ionization of [VO(OH)(H<sub>2</sub>O)<sub>4</sub>]²⁺ in water to H⁺ and the conjugate base [VO<sub>2</sub>(H<sub>2</sub>O)<sub>4</sub>]⁺
functional: DLPNO-CCSD(T)/CBS//B3LYP-D4 plus ωB97M-V/SMD solvation with no outer waters and a literature proton hydration energy
remark: the same calculation in ωB97M-V/SMD missed its lab check; the method's mean absolute error on like measurements is 4.4 log units
pK_a at 25 °C: -14.3

bare Ru(0001) surface, reaction [C7H5O]* + HfCp(NMe2)3 → NMe2* + [C7H5O]Hf(C5H5)(NMe2)2* (HfCp(NMe2)3 = (cyclopentadienyl)tris(dimethylamido)hafnium) at a full inhibitor layer of benzaldehyde (bound by benzaldehyde → C7H5O* + ½ H2; 2.5 per nm²), cell footprint 1.57 nm², gas pressure set to 10 Pa
functional: transition-state theory on rev-vdW-DF2//r²SCAN+rVV10
remark: not checked against measurements; a higher saddle may lie on the way; a surface atom is drawn up, over an unknown barrier; from a constrained structure, not a true saddle; with estimated vibrations
log10 of the rate constant from the adsorbed state in s⁻¹ at 250 °C: -12.6

F⁻ + Co(NH<sub>2</sub>) dissociation channel of isolated CoF(NH<sub>2</sub>)⁻
functional: ωB97M-V//ωB97X-D3(BJ)
remark: not checked against measurements; spin-contaminated
0 K dissociation energy: 3.45 eV

ordered Hf<sub>0.5</sub>Zr<sub>0.5</sub>O<sub>2</sub> [Pc], H in an interstitial position, polar orthorhombic phase, Hf and Zr in alternate (001) planes, charge -1, atom: Zr with 1 H at 1.95 Å and 7 O at 2.07 to 2.29 Å, 1.9 Å from the defect
functional: HSE06 ΔSCF on r²SCAN geometries
remark: such values missed their lab check, which had only other elements
Zr 3d core-level shift (CLS) referenced to the ideal bulk crystal: -0.61 eV

the gas-phase reaction CrI2 → CrI + I
functional: a collision-limit estimate on PBE0-D3(BJ)
remark: not checked against measurements
log10 of the upper limit to the high-pressure-limit rate constant (s⁻¹) at 200 °C: -10.1
log10 of the upper limit to the high-pressure-limit rate constant (s⁻¹) at 300 °C: -5.6
log10 of the upper limit to the high-pressure-limit rate constant (s⁻¹) at 400 °C: -2.5

a single Mo adatom on Mo(110) with Ga in a quarter of its top layer
functional: RPBE
remark: the same calculation in r2SCAN+rVV10 missed its lab check on metal adatoms; the added element's arrangement is assumed
adatom adsorption energy, E<sub>ads</sub> = E(slab+atom) − E(slab) − E(atom): -4.326 eV

amorphous 1:3:2 indium-gallium-zinc oxide, Zn atom (bonded to 5 O at 1.99 to 2.28 Å), no defects, quench #1
functional: HSE06 on r²SCAN geometries
remark: such values missed their lab check; a learned potential made the glass; the sign means little, as η is near 1
nuclear quadrupole coupling constant C_Q of ⁶⁷Zn: 18.7 MHz

gaseous CH2ClBr, name: bromochloromethane
functional: r²SCAN-D4//ωB97X-D3(BJ)
AIE: 10.27 eV

Zn(OH)⁺ + Cl + 2e⁻ channel in electron ionization of gaseous ZnCl(OH)
functional: PBE0-D3(BJ)//ωB97X-D3(BJ)
remark: not checked against measurements
reaction threshold energy from thermochemistry at 0 K: 13.14 eV

gas-phase reaction Ru(C2H5)Cp(CO)2 + Si(NH2)4 → Ru(NHSi(NH2)3)(C2H5)(CO)2 + CpH, second reactant: a molecular model of an amino group; surface modeled: silicon nitride
functional: ωB97M-V//ωB97X-D3(BJ) (ωB97X-V for some structures)
remark: not checked against measurements; the new group bends back onto the metal, which a surface may not allow
enthalpy change from reactants to products at 298 K: 116.5 kJ/mol
Gibbs free energy of reaction at 100 °C and 1 bar: 113.4 kJ/mol
Gibbs free energy of reaction at 200 °C and 1 bar: 113.5 kJ/mol
Gibbs free energy of reaction at 300 °C and 1 bar: 113.8 kJ/mol
Gibbs free energy of reaction at 400 °C and 1 bar: 114.3 kJ/mol

amorphous In-Ga-Zn oxide (In:Ga:Zn = 1:1:4), O atom (neighbours Ga at 1.84 Å (which has 3 O), Ga at 1.89 Å (4 O), In at 2.14 Å (2 O); 3.08 Å from the defect) at an O vacancy holding one H (charge -1; as H on metal; the missing O was bonded to 1 Ga and 2 Zn; nearest metals Ga at 1.9 Å, Zn at 2.0 Å, Zn at 2.5 Å, Zn at 3.5 Å and Zn at 3.6 Å)
functional: LAK on r²SCAN geometries
remark: such values missed their lab check; a learned potential made the glass; metals trap two of the electrons, and in HSE06 such forms are almost never as stable as charge +1; includes a lasting rearrangement of the glass
C_Q(¹⁷O): 4.05 MHz
η (EFG): 0.75

gas-phase dissociative ionization e⁻ + n-C5H12 → CH3CH2CH2CH2CH2 + H⁺ + 2 e⁻, parent molecule: pentane
functional: B2GP-PLYP-D3(BJ)//ωB97X-D3(BJ)
remark: this method's mean absolute error is over its lab check's limit
reaction threshold energy from thermochemistry at 0 K: 17.79 eV

interstitial H in amorphous Ga-Zn oxide (Ga:Zn = 5:1), mean over sites
functional: HSE06 (relaxed in HSE06) + transition-state theory with r²SCAN prefactors
remark: a learned potential made the glass; not checked against measurements
log10 of the jump rate in Hz at 100 °C, lowest-barrier H hop between metal neighbours, charge state -1: 2.3
log10 of the jump rate in Hz at 250 °C, lowest-barrier H hop between metal neighbours, charge state -1: 5.4
log10 of the jump rate in Hz at 400 °C, lowest-barrier H hop between metal neighbours, charge state -1: 7.1

GaAs, O on the As site, charge 0, spin 1/2, about C3v symmetry, nucleus: As with 4 Ga at 2.45 to 2.48 Å, 8.33 Å from the atom with the most spin, mean of 6 alike
functional: HSE06
remark: this charge is never the stable one; the isotropic part lacks core polarization; in a test radical the isotropic part was over 25% off the all-electron value
isotropic hyperfine coupling to arsenic-75: 6.99 MHz
axial component T of the As-75 hyperfine tensor (A∥ = a<sub>iso</sub> + 2T): 0.67 MHz

α-cristobalite SiO2(101) with 4.9 single silanols per nm², C atom (in C4H10AlO4; bonded to 2 H, O and Al) of the adsorbed product of the step O-AlMe(OiPr)* + O3 → O-Al(OiPr)(CH2-OOOH)* (earlier: AlMe2(OiPr) monomer binds at O-H and loses Me as CH4), coverage 0.61 per nm²
functional: PBEsol ΔSCF on r²SCAN+rVV10 geometries
remark: its lab check passed, but had no case like this; the product may have lower forms
BE(C 1s) relative to E<sub>vac</sub> of the surface prior to adsorption (single-line experimental calibration): 291.09 eV

amorphous 1:4:1 indium-gallium-zinc oxide, O atom (bonded to 3 Ga; 3.88 Å from the defect) (the higher in shift of 2 such) at interstitial H (charge +1; as a hydroxyl; nearest metals In at 2.4 Å, Ga at 2.5 Å, Ga at 2.6 Å, Ga at 2.8 Å and Ga at 3.0 Å)
functional: r²SCAN
remark: not checked against measurements; a learned potential made the glass; without the cell's charged background, about 0.2 eV higher per unit of positive charge; with the core hole its sign may differ
initial-state O 1s binding energy relative to the average for oxygen in the defect-free film: 0.47 eV
change in the atom's initial-state O 1s binding energy on introducing the defect: 0.32 eV

V_O + H near the interface of a-HfO<sub>2</sub> on a-SiO<sub>2</sub>, d<sub>int</sub> = 1.2 Å (in a-HfO<sub>2</sub>, from interface #1)
functional: r²SCAN
remark: one site in one model; shallow levels aren't counted; the passivant doesn't stay bonded at the defect; includes a wider rearrangement of the stack; its rebonding leaves an atom further out short of a bond; its depth differs with its charge
stable charge state q at E<sub>F</sub> = E<sub>V</sub> (amorphous HfO<sub>2</sub>): 3 e
most stable charge state when E<sub>F</sub> lies at the CBM of a-HfO<sub>2</sub>: -1 e

clean RuAl(110), surface Al atom (bonded to 6 Ru and 4 Al, and to Ru of the adsorbate; level with the adsorbate-free surface's top heavy atom; one of 2 alike) beside reacted RuCp2 (split into C10H9Ru (on Al and Ru) and H (on Ru)), areal coverage of 1.00 per square nanometer
functional: r²SCAN ΔSCF on r²SCAN+rVV10 geometries
remark: its lab check passed, but had no case like this; its calibration, in a metal, may not carry over; other products may be lower
Fermi-referenced Al 2p3/2 XPS binding energy calibrated to a single measured peak: 72.01 eV

gas-phase reaction Si(vinyl)4 → Si(vinyl)3 + vinyl
functional: CCSD(T)//PBE0-D3(BJ)
remark: not checked against measurements
bond strength as the dissociation enthalpy at T = 298 K: 402.0 kJ/mol

4H-SiC(11-20) with H on all other sites, reaction H(g) + NH2* → NH* + H2(g) (abstraction by a radical) at a surface Si atom, neighbouring C capped by H, 1.07 nm² simulation cell
functional: transition-state theory on RPBE//r²SCAN+rVV10
remark: r2SCAN+rVV10 missed its lab check on barriers
base-10 logarithm of the per-site rate (s⁻¹, per free site) of barrier crossing from the gas at 1 Torr and 1100 °C: 3.7
base-10 logarithm of the per-site rate (s⁻¹, per free site) of barrier crossing from the gas at 1 Torr and 1350 °C: 3.9
base-10 logarithm of the per-site rate (s⁻¹, per free site) of barrier crossing from the gas at 1 Torr and 1600 °C: 4.1

V_O near the Si<sub>4</sub>O<sub>5</sub>N<sub>2</sub>/Si(001) interface, 1.9 Å into the amorphous Si4O5N2 from interface 1, total charge 0, reaction: Si-Si + H2 → Si-H + H-Si
functional: r²SCAN + harmonic transition-state theory
remark: one path at one site in one model; only H's modes are counted; no tunnelling; not checked against measurements
k<sub>f</sub>,H/k<sub>f</sub>,D at 125 °C: 2.2
k<sub>f</sub>,H/k<sub>f</sub>,D at 400 °C: 2.0
H/D KIE for the reverse step at 125 °C: 2.8
H/D KIE for the reverse step at 400 °C: 2.0

beta-Si<sub>3</sub>N<sub>4</sub>, complex of a Si-on-N antisite defect and a Si-on-N antisite defect, charge 0, on the N site with 3 Si at 1.73 Å, atom: Si with 4 N at 1.74 to 1.76 Å, 3.6 Å from the defect
functional: PBEsol ΔSCF on r²SCAN geometries
remark: such values missed their lab check; the frozen core may make Si's shifts 10 to 20% too large
Si 2p core-level shift (CLS) referenced to the ideal bulk crystal: 0.20 eV

O vacancy with added NH near the interface of amorphous HfO<sub>2</sub> on amorphous InGa<sub>3</sub>Zn<sub>2</sub>O<sub>8</sub>, d<sub>int</sub> = 0.2 Å (in a-HfO<sub>2</sub>, from interface #1)
functional: HISS
remark: one site in one model; includes a wider rearrangement of the stack; a lower structure may be missing; not checked against measurements
NH binding energy in the n-type limit (ε<sub>F</sub> at the CBM of amorphous InGa<sub>3</sub>Zn<sub>2</sub>O<sub>8</sub>, isolated-radical reference, positive means bound): 3.36 eV

the aqueous cleavage of the Ga-N bond of Ga(OH)2(H2O)-NHGa(OH)2(H2O) (a cluster model of GaN) by H2SO4, 3 further explicit waters, etchant at 1 mol/L, its parts already together, a path on which the metal first binds the new group
functional: ωB97M-V/SMD//B3LYP-D4
remark: this method missed its lab check; the metal has fewer neighbors than in many solids, so may react far more easily than its film; the metal may hold too few waters; ωB97M-V's barriers on metals are below measured ones; forms with a further bridge, which can be much lower, were left out
overall free-energy barrier ΔG‡ (25 °C, largest climb from the reactants or any earlier minimum): 64.8 kJ/mol
log10 of the Eyring rate constant per bond (s⁻¹) at 25 °C and 1 M preassociated etchant: 1.4